Simulation summary

CuSn₄ (space group Ccce, No. 68), (110) face, 8.5 Å thin film; GGA-PBE; average nearest-neighbor distance 2.702 Å; height difference between the highest and lowest nuclei in the film 7.253 Å; shortest interatomic distance d_min 2.676 Å
Pt2GeSi (space group P21/m), (010) surface, 3.7 Å film; GGA-PBE; average nearest-neighbor distance 2.452 Å; height difference between the highest and lowest nuclei in the film 3.026 Å; shortest interatomic distance d_min 2.414 Å
Ti₂Ni₂GeSi (space group Pmn2₁, No. 31), (100) face, 5.5 Å thin film; DFT-LDA; average nearest-neighbor distance 2.352 Å; height difference between the highest and lowest nuclei in the film 4.165 Å; shortest interatomic distance d_min 2.218 Å
MoCo (space group P4/mmm, No. 123), (101) face, 17.0 Å thin film; GGA-PBEsol; average nearest-neighbor distance 2.544 Å; height difference between the highest and lowest nuclei in the film 14.75 Å; shortest interatomic distance d_min 2.487 Å
SiO2, (110) film, about 9 Å thick, with S for the outermost O; GGA-PBEsol; average nearest-neighbor distance 1.805 Å; thickness between the outermost atoms 9.513 Å; separation between a replacement atom and the closest atom in the rest of the thin film 2.121 Å
In₅As₄Sb (space group R3m, No. 160), (112̄0) face, 8.7 Å thin film; GGA-PBEsol; average nearest-neighbor distance 2.643 Å; height difference between the highest and lowest nuclei in the film 7.745 Å; shortest interatomic distance d_min 2.608 Å
stolzite (PbWO₄), (001) face, 9.2 Å thin film; GGA-PBE; average nearest-neighbor distance 1.937 Å; height difference between the highest and lowest nuclei in the film 7.935 Å; shortest interatomic distance d_min 1.776 Å
Si₄CGe₃ (space group Cm, No. 8), (010) face, 7.3 Å thin film; DFT-LDA; average nearest-neighbor distance 2.110 Å; height difference between the highest and lowest nuclei in the film 6.890 Å; shortest interatomic distance d_min 1.789 Å
BiSb (space group P2/m, No. 10), (001) face, 12.8 Å thin film; GGA-PBEsol; average nearest-neighbor distance 2.947 Å; height difference between the highest and lowest nuclei in the film 9.478 Å; shortest interatomic distance d_min 2.878 Å
PbCdSSe (space group R3m), (11-20) surface, 8.0 Å film; GGA-PBEsol; average nearest-neighbor distance 2.614 Å; height difference between the highest and lowest nuclei in the film 7.827 Å; shortest interatomic distance d_min 2.504 Å
AgSbTe₂ (space group R3̄m, No. 166), (112̄0) face, 8.7 Å thin film; GGA-PBE; average nearest-neighbor distance 2.786 Å; height difference between the highest and lowest nuclei in the film 7.118 Å; shortest interatomic distance d_min 2.717 Å
trigonal SrGe₂, (112̄0) face, 4.1 Å thin film; r²SCAN; average nearest-neighbor distance 2.727 Å; height difference between the highest and lowest nuclei in the film 2.061 Å; shortest interatomic distance d_min 2.443 Å
ZrN (space group P63/mmc), (10-10) surface, 8.2 Å film; GGA-PBEsol; average nearest-neighbor distance 2.230 Å; height difference between the highest and lowest nuclei in the film 6.702 Å; shortest interatomic distance d_min 2.168 Å
In₃AsSb₂ (space group P3m1, No. 156), (112̄0) face, 9.0 Å thin film; GGA-PBEsol; average nearest-neighbor distance 2.720 Å; height difference between the highest and lowest nuclei in the film 7.632 Å; shortest interatomic distance d_min 2.617 Å
stage-1 LiC₆, (101̄0) face, 14.9 Å thin film; GGA-PBEsol; average nearest-neighbor distance 1.522 Å; height difference between the highest and lowest nuclei in the film 13.56 Å; shortest interatomic distance d_min 1.291 Å
rock-salt NaF (space group Fm-3m), (001) surface, 9.3 Å film; GGA-PBEsol; average nearest-neighbor distance 2.311 Å; height difference between the highest and lowest nuclei in the film 6.973 Å; shortest interatomic distance d_min 2.305 Å